First-principles data

Q: What does r2SCAN with semicore states give for an O atom (bonded to 1 Ga and 2 Zn at 1.83 to 2.02 Å) in amorphous InGaZnO4 (a-InGaZnO4) (non-defective cell, melt-quench realization 8) (remark: such values missed their lab check; a learned potential made the glass)?
A: The ¹⁷O quadrupole coupling constant (C_Q) is 5.24 MHz.